With HSE06, we obtain for a carbon substitutional on nitrogen (C_N) in aluminum nitride (charge state +5, C relaxed off-center, resembling an interstitial–vacancy pair) (remark: the force constants are rough) an on-site force constant of C along the softest direction of 4.0 eV/Å², a C self-force constant in the principal direction of intermediate stiffness of 6.6 eV/Å² and an on-site force constant of C along the stiffest direction of 103 eV/Å².